First-principles data

Al2BSb3 in P3m1, trigonal by PET-OMAD-S (machine-learned potential) → K0 60 GPa